- hydroxylated m-HfO2(-111) slab with 2.3 singly coordinated and 2.3 bridge-bonded OH groups per nm² of surface, C atom (bonded to 3 H and C; one of 2 alike) of intact adsorbed tricarbonyl(2,3-dimethylbutadiene)ruthenium, surface coverage 0.76 nm⁻²: PBEsol ΔSCF on r2SCAN+rVV10 geometries (remark: its lab check passed, but had no case like this) core-level C 1s binding energy (from the vacuum level of the adsorbate-free surface, calibrated to one measured line) 290.21 eV
- hexagonal ZnO (P63mc), Li interstitial at the (0001) I2 stacking fault, q = +1: r²SCAN Bader charge of Li (on the lowest site in the fault) 0.87 e, distance from Li to its nearest atom (on the lowest site in the fault) 1.87 Å, Bader charge of Li (far from the fault) 0.88 e, distance from Li to its nearest atom (far from the fault) 1.914 Å
- 4H-SiC, Ga dopant on a Si site, 4H, hexagonal silicon site, -1 charge state, defect density 1e20 cm⁻³, electron-phonon scattering neglected, relaxation time approximation at 300 K: PBEsol (partly with r2SCAN force constants) + T-matrix and Boltzmann transport (remark: the same calculation in r2SCAN missed its lab check on dopants that give free carriers; the defect's scattering is probably a little low; from a small supercell, whose images affect the defect strongly) phonon frequency (below which 50% of the heat is carried) 2.9 THz, phonon mean free path (below which 50% of the heat is carried) 1000 nm
- gas-phase reaction Pb(OMe)2 → PbH(OMe) + HCHO: r2SCAN-D4//ωB97M-V (remark: not checked against measurements; the saddle lies below the separated products) activation enthalpy at 298 K (one step) 119.2 kJ/mol
- the aqueous equilibrium [Cu(C2H4NO2)(H2O)4]⁺ ⇌ [Cu(C2H4NO2)(OH)(H2O)2] + H2O + H⁺, ligand, in any protonation state: glycinate: ωB97M-V/SMD//B3LYP-D4 with 12 explicit outer waters (remark: this method missed its lab check; the method's mean absolute error on like measurements is 1.6 log units) pKa at 25 °C 6.2, standard Gibbs energy of reaction at 25 °C 35.4 kJ/mol
- transition state of the gas-phase protolysis CoCp(CO)2 + HCl → CoCl(CO)2 + CpH, via the spin-triplet route: ωB97X-D3(BJ) Co-C distance (breaking bond) 2.23 Å, Co-C Mayer bond order (breaking bond) 0.97, H-Cl distance (breaking bond) 1.36 Å, H-Cl Mayer bond order (breaking bond) 0.75, Co-Cl distance (forming bond) 2.47 Å, Co-Cl Mayer bond order (forming bond) 0.36
- Si-terminated ZrSi2(021) with one Zr atom 4.3 Å below the surface replaced by Ge, axes c < a < b: BEEF-vdW on rescaled rev-vdW-DF2 geometries (remark: the same calculation in rev-vdW-DF2 missed its lab check on pure metals) substitution energy (Ge taken from solid Ge, Zr returned to solid Zr) 4.72 eV
- glassy InGaZnO4, O atom (bonded to 1 In and 3 Ga; 2.63 Å from the defect) (the lower in coupling of 2 such) at interstitial H (charge +1; as a hydroxyl; nearest metals Ga at 2.3 Å, In at 2.6 Å, Ga at 2.6 Å, Zn at 2.7 Å and Ga at 2.9 Å): r²SCAN (remark: such values missed their lab check; a learned potential made the glass; the sign means little, as η is near 1) quadrupole coupling C_Q of ¹⁷O -3.01 MHz, field-gradient asymmetry η 0.96
- CaF2 (Fm-3m), Ta on Ca's site: r²SCAN (remark: this charge state isn't settled) distance from the Ta atom to its nearest neighbour, F (charge -1) 2.06 Å, displacement of the Ta atom from the lattice site (charge -1) 0.68 Å, distance from the Ta atom to its nearest neighbour, F (charge -2) 2.09 Å, displacement of the Ta atom from the lattice site (charge -2) 0.91 Å, distance from the Ta atom to its nearest neighbour, F (charge -3) 2.24 Å, displacement of the Ta atom from the lattice site (charge -3) 0.47 Å
- the reaction CH3NH* → CH2NH* + H* on Si-terminated tetragonal MoSi2(112): r2SCAN+rVV10//rev-vdW-DF2 (remark: not checked against measurements) reaction energy (each species adsorbed separately) 0.21 eV
- a rearranged form of amorphous SiO2 with OH, after adsorbing 2.8 HCl per nm², 1.45 nm² cell: HSE06//r2SCAN+rVV10 (remark: a rebuilt layer, which a real surface needn't reach; one patch of a glass that a learned potential made) shift of the vacuum level from the unmodified surface (against the potential deep in the slab) 0.73 eV
- amorphous oxide with a metal composition of In:Ga:Zn = 4:2:3, O atom (bonded to 1 Ga and 2 Zn; 3.97 Å from the defect) at interstitial H (charge -1; as H on metal; nearest metals Zn at 1.8 Å, In at 1.9 Å, Zn at 3.0 Å, Zn at 3.1 Å and In at 3.2 Å): r²SCAN (remark: such values missed their lab check; a learned potential made the glass; usually not the lowest form at this charge; the sign means little, as η is near 1) quadrupole coupling C_Q of ¹⁷O 4.26 MHz, field-gradient asymmetry η 1
- Mo_5 on clean GaN(10-10), no reaction with the surface: r2SCAN+rVV10 (remark: this method missed its lab check) energy of the heaped or upright form less the flat-lying form 0.89 eV
- TiN(100) (clean surface), reaction [C5H7O2]* + Ru(PhEt)(Et-chd) → [C5H7O2]Ru(PhEt)* + Et-chd (Ru(PhEt)(Et-chd) = (1-ethyl-1,4-cyclohexadiene)(ethylbenzene)ruthenium) at a full inhibitor layer of acetylacetone (enol) (bound by Hacac → C5H7O2* + ½ H2; 3.4 per nm²), 1.78 nm² surface unit cell, gas-phase pressure of 10 Pa: transition-state theory on optB88-vdW//r2SCAN+rVV10 (remark: not checked against measurements; from a constrained structure, not a true saddle; with estimated vibrations) Arrhenius activation energy of the reaction from the adsorbed state (250 °C) 5.18 eV, log10 of the rate constant of the reaction from the adsorbed state in s⁻¹ (250 °C) -36.0, log10 of the reaction probability per collision (250 °C) -47.7
- Nb(CH3O)5 + Si2H6 → NbH(CH3O)4 + CH3OSiH2SiH3 (gas-phase ligand exchange): transition-state theory with Eckart tunneling on ωB97M-V//ωB97X-D3(BJ) (remark: not checked against measurements) log10 of the reaction probability per collision (100 °C, high-pressure limit) -10.4, log10 of the reaction probability per collision (200 °C, high-pressure limit) -9.6, log10 of the reaction probability per collision (300 °C, high-pressure limit) -9.0, log10 of the reaction probability per collision (400 °C, high-pressure limit) -8.6
- layer of C adatoms on the (111) surface of Rh, surface cell area 1.01 nm²: RPBE//rev-vdW-DF2 mean formation energy per adsorbate (1.0 per nm², against CH4(g) and H2(g)) 1.76 eV, mean formation energy per adsorbate (4.0 per nm², against CH4(g) and H2(g)) 1.87 eV, mean formation energy per adsorbate (6.0 per nm², against CH4(g) and H2(g)) 2.04 eV, mean formation energy per adsorbate (7.9 per nm², against CH4(g) and H2(g)) 2.21 eV, mean formation energy per adsorbate (8.9 per nm², against CH4(g) and H2(g)) 2.38 eV, mean formation energy per adsorbate (9.9 per nm², against CH4(g) and H2(g)) 2.54 eV